Computed values

[rev-vdW-DF2] CH2C(C)C(CH)CH2* dissociation to CH2C(C)C(C)CH2* + H* at the (10-15) surface of ruthenium: breaking C-H bond distance at the TS = 1.62 angstrom, rigid-slab imaginary frequency at the first-order saddle point, given as a positive number = 810 cm-1, Q_ads^TS (Bader, net) = -1.27 e, ZPVE correction to the forward barrier height = -0.12 eV
[r²SCAN+rVV10] otherwise H-terminated Ge(001)-(2×1), reaction PH3(g) → PH2* + H* (dissociative adsorption; PH2 goes to the Ge atom and H to the Sn atom) at the two atoms of one dimer (bare Ge and bare Sn), A = 2.56 nm² per surface cell: d(P–Ge) at the TS (bond formed) = 2.35 angstrom, d(H–Sn) at the TS (bond formed) = 2.10 angstrom, transition-state interatomic distance of the P–H bond broken in the reaction = 1.68 angstrom, minimum possible magnitude of the imaginary frequency at the saddle point = 819 cm-1
[rev-vdW-DF2] Ge in place of one Ta atom 0.6 Å below the N-terminated ε-TaN(10-11) surface, Ge relaxes off the site: signed vertical distance of Ge above the clean slab's top atoms = 0.26 angstrom, Ge displacement from the ideal lattice site = 1.04 angstrom, Ge–N NN distance = 1.91 angstrom, net charge on germanium (Bader partitioning) = 0.51 e, maximum displacement of the host atoms = 0.22 angstrom
[DFT-r2SCAN] rock salt-type Al0.67Sc0.33N:La (4.17% of cations), σ = 0, single SQS configuration, Al30Sc16La2N48 (remark: the same calculation in r2SCAN+rVV10 missed its lab check): energy relative to the wurtzite phase = 262.0 meV per formula unit
[DFT-r2SCAN] C40 MoSi2, oxygen interstitial defect (O_i) (remark: may be far off, from a poor partition): QTAIM charge of the O atom with the defect in the 0 charge state = -1.72 e, QTAIM charge of the O atom with the defect in the -2 charge state = -1.78 e
[r²SCAN + T-matrix and Boltzmann transport] α-Al2O3 (R-3c), H on O's site, charge -1, H relaxed off the site, like an interstitial beside a vacancy, no free-carrier scattering, 1e20 defects/cm³ (remark: this method missed its lab check on dopants that give free carriers; the defect's scattering is probably a little low): ⟨τ_ph-def⁻¹⟩ at 2 THz = 1.5 ns⁻¹, ⟨τ_ph-def⁻¹⟩ at 3 THz = 10 ns⁻¹, ⟨τ_ph-def⁻¹⟩ at 4 THz = 170 ns⁻¹, ⟨τ_ph-def⁻¹⟩ at 6 THz = 160 ns⁻¹, ⟨τ_ph-def⁻¹⟩ at 8 THz = 160 ns⁻¹, ⟨τ_ph-def⁻¹⟩ at 12 THz = 160 ns⁻¹
[harmonic transition-state theory on RPBE//rev-vdW-DF2] the reaction TiCl2* + H* → TiCl* + HCl* on Al-terminated γ-TiAl(110) (remark: may include the slab's own magnetism): log10 of the forward rate coefficient in s⁻¹ per surface site at 200 °C, for unit coverages of the reactants = -9.1, log10 of the forward rate coefficient in s⁻¹ per surface site at 300 °C, for unit coverages of the reactants = -5.0, log10 of the forward rate coefficient in s⁻¹ per surface site at 400 °C, for unit coverages of the reactants = -2.1
[r²SCAN+rVV10] polar orthorhombic (Pca21) HfO2 with Ti on 12.5% of the cation sites, (111) film at 0% biaxial strain, one quasi-random Hf28Ti4O64 cell: Bader charge of Ti (average) = 2.36 e, Bader charge of Hf (average) = 2.73 e, Bader charge of O (average) = -1.34 e